Calculated properties

PBEsol gives Zr2NbC3 (space group P63/mmc) a volume of 12.1 Å³ per atom.
r2SCAN predicts that the (2-1-12) surface plane of CaBi2O6 (space group P-31m, #162) has a surface energy σ of 0.83 J m⁻².
r2SCAN, from the Fermi surface gives LiNdTe5Se (space group Pmmn, #59) an average plasma frequency ωp of 7.31 eV.
r2SCAN+rVV10 predicts that the (210) surface plane of Pd3Se4 (space group Fd-3m, #227) has a surface energy σ of 0.80 J m⁻².
Boltzmann equation in PET-MAD, on a structure that the potential relaxed and DFT didn't gives LiZnP (space group F-43m) (temperature: 300) an average lattice thermal conductivity at 300 K from the Boltzmann transport equation with a machine-learned potential of 9.67 W/m-K, a maximum directional lattice thermal conductivity κ_lat at T = 300 K (BTE with MLIP force constants) of 9.67 W/m-K, a lattice thermal conductivity along the least conductive direction at 300 K (BTE, machine-learned potential) of 9.67 W/m-K, a ratio of maximum to minimum directional lattice thermal conductivity at 300 K from the Boltzmann transport equation with a machine learning interatomic potential of 1.00, an orientation-averaged phonon thermal conductivity at 300 K excluding phonon-isotope scattering (BTE with MLIP force constants) of 9.94 W/m-K and an average fractional linewidth Γ/ω at T = 300 K from the phonon BTE with an ML potential of 2.55 %.
r2SCAN gives InAlS2 (space group I4/mcm) a volume of 23.3 Å³ per atom.
r2SCAN predicts that ordered CsHg0.75Zn0.25In0.5Al0.5Te3 (space group C2/c, #15) has a phonon thermal conductivity along b at 300 K from r²SCAN Boltzmann transport calculations of 0.29 W/m-K, a phonon mean free path at 50% cumulative lattice thermal conductivity at 300 K (BTE, r2SCAN) of 23.9 nm, a fractional four-phonon contribution to the inverse lifetime of heat-carrying phonons at 300 K from Boltzmann transport theory at the r2SCAN level of 25.3 % and a largest eigenvalue of κ_lat (r2SCAN, phonon BTE, T = 300 K) of 0.29 W/m-K.
r2SCAN+rVV10 predicts that the (10-13) surface plane of Sb2Se2S (space group P63mc, #186) has a surface energy σ of 0.37 J m⁻².
r2SCAN with the gap of HSE06, with independent particles gives Sc3HfRh4SbTe3 (space group P-42m, #111) an optical constant k of the film at 365 nm of 2.28 and a film refractive index at 365 nm of 3.57.
r2SCAN predicts that Zn3WS4 (space group P-43m, #215) has a bulk modulus B of 79 GPa.
r2SCAN+D4 gives Li4Ag2Te3 (space group P-3m1) a volume of 23.3 Å³ per atom.
HSE06 predicts that K2(CO2)(C2O4) (space group C2/c, #15) has a ΔEf of -1.50 eV atom⁻¹.
r2SCAN+U predicts that Mg2FeGaAl2O8 (space group C2221, #20) has a ΔEf of -2.82 eV atom⁻¹.
r2SCAN+rVV10 predicts that NF3 (space group I23, #197) has a volume of 16.3 Å³ per atom.
Boltzmann equation in r2SCAN+U gives 2H delafossite CuCoO2 (temperature: 300) an average lattice thermal conductivity at 300 K (r2SCAN+U) of 121.5 W/m-K, a minimum over directions of the lattice thermal conductivity κl at 300 K from Boltzmann transport using r2SCAN with a Hubbard U correction of 120.84 W/m-K, a κ_lat anisotropy ratio (max/min) at 300 K from BTE calculations using r2SCAN with a Hubbard U correction of 1.02, an average frequency-normalised phonon broadening at 300 K from r2SCAN+U Boltzmann transport calculations of 1.62 % and a proportion of κ_lat due to intermode phonon tunnelling at 300 K (Boltzmann transport, r²SCAN+U) of 0.08 %.
HSE06 gives GeSi8C9 (space group I-4m2) (temperature: 300) a c-axis lattice thermal conductivity at 300 K from the Boltzmann transport equation with HSE06 of 236.21 W/m-K.
r2SCAN gives cubic AlN (space group F-43m, #216) a clamped-ion dielectric permittivity ε(∞) of 4.25, a frequency of the lowest Γ-point optical mode of 665 1/cm, a frequency of the highest optical mode at the Γ point (LO–TO splitting included) of 913 1/cm and a mean infrared-active phonon frequency of 665 1/cm. When it is measured, the electronic permittivity is 4.2 (zinc blende).
r2SCAN+rVV10 gives alpha′-Ga2S3 (space group Cc, #9) a ρ of 3.65 g/cm3, a formation energy with respect to competing phases of -36 meV/atom and a cohesive energy (E_coh) of 3.87 eV atom⁻¹. When it is measured, the density is 3.7 g/cm³ and the cohesive energy is 3.92 eV per atom (heats of formation).
r2SCAN predicts that Ge4TeO11 (space group P-1, #2) (temperature: 300) has a κL along c at 300 K (r2SCAN-BTE) of 14.51 W/m-K.
r2SCAN predicts that Mn8FeGe7N16 (space group P2, #3) has a volume of 11.6 Å³ per atom.
r2SCAN gives Li2AgTaTe4 (space group P-42m) (elements: Ag and Li) a lowest Ag–Li antisite pair formation energy of 0.08 eV.
r2SCAN predicts that alpha2-Ti3Ga has a spin polarization of the current (negative for minority spin) of 0.00 %, a lowest Drude plasma frequency in any crystal direction of 1.96 eV, a largest plasma energy ħω_p along any direction of 3.16 eV, a bulk resistivity times mean free path, ρ0λ of 23.0 10⁻¹⁶ Ω m², a product of bulk resistivity and mean free path along the most favourable axis of 14.1 10⁻¹⁶ Ω m² and a resistivity times electron mean free path along the axis where the product is largest of 33.4 10⁻¹⁶ Ω m².
r2SCAN+rVV10 gives CuGaGe2P4 (space group I-42m, #121) a volume of 19.2 Å³ per atom.
r2SCAN+rVV10 gives AgTe3 (space group Im-3m) (wavelength: 633, thickness: 10) a lowest of the three principal plasma energies of 6.81 eV, a ratio of the second-largest to the largest principal plasma energy of 1, a width of the transparency window above the lowest plasmon of 0.00 eV, a power reflection coefficient at 633 nm of 89 %, a plasmonic figure of merit −ε′/ε″ at 633 nm of 3.80 and a CIELAB L* of 94.